First-principles data

With r2SCAN, we obtain for the (114) surface of Pd7In in I4/mmm a γ_surf of 1.42 J m-2.
Calculations on the (210) surface of Rb2WSe4 in Pnma with r2SCAN+rVV10 yield a γ_surf of 0.25 J m-2.
With r2SCAN, we obtain for the (100) facet of AlOsZr in #38 a γ_surf of 1.83 J m-2.
Calculations on the (0001) facet of ZrH2As2O6 in #164 with r2SCAN+D4 yield a γ_surf of 0.15 J m-2.
Calculations on the (0001) facet of As4S3 in #166 with r2SCAN+rVV10 yield a γ_surf of 0.16 J m-2.
Calculations on the (100) facet of B1 CaS with r2SCAN yield a γ_surf of 0.51 J m-2.
Calculations on the (130) surface of Ti2TaTl in Cmcm with r2SCAN yield a γ_surf of 1.84 J m-2.
With r2SCAN, we obtain for the (131) facet of Ti4GeN2 in #63 a γ_surf of 1.90 J m-2.
With r2SCAN, we obtain for the (221) facet of La5Si4 in #92 a γ_surf of 0.97 J m-2.
With r2SCAN, we obtain for the (21-30) facet of CdMg5S6 in #157 a γ_surf of 0.62 J m-2.
With r2SCAN, we obtain for the (310) facet of spinel Ga2ZnO4 in #227 (remark: may be polar) a γ_surf of 1.60 J m-2.
Calculations on the (10-11) facet of Fe6ZrGe6 in #191 with r2SCAN yield a γ_surf of 1.45 J m-2.
Calculations on the (10-12) facet of Al3Zr4 in #191 with r2SCAN yield a γ_surf of 1.92 J m-2.
With r2SCAN+rVV10, we obtain for the (100) facet of CuAu-I ordered GaInAs2 in #115 a γ_surf of 0.75 J m-2.
Calculations on the (20-21) facet of Pt5La3 in #189 with r2SCAN yield a γ_surf of 1.16 J m-2.
With r2SCAN, we obtain for the (11-1) surface of Sb2O5 in C2/c a γ_surf of 1.26 J m-2.
Calculations on the (11-2) facet of Pt7Rh16Ru in #8 with r2SCAN yield a γ_surf of 2.47 J m-2.
With r2SCAN+rVV10, we obtain for the (11-22) facet of CaAs in #189 a γ_surf of 0.94 J m-2.
With r2SCAN, we obtain for the (104) facet of Co2TmGe2 in #139 a γ_surf of 1.38 J m-2.
Calculations on the (100) facet of FeHf5Sb2 in #140 with r2SCAN yield a γ_surf of 1.27 J m-2.
Calculations on the (20-1) facet of GaBeTa in #12 with r2SCAN yield a γ_surf of 2.25 J m-2.
Calculations on the (01-12) facet of CrVGeC in #164 (no spin) with r2SCAN yield a γ_surf of 1.88 J m-2.
Calculations on the (11-22) facet of InCu4Mn in #186 with r2SCAN yield a γ_surf of 1.51 J m-2.
Calculations on the (112) facet of AlRhPr in #62 with r2SCAN yield a γ_surf of 1.24 J m-2.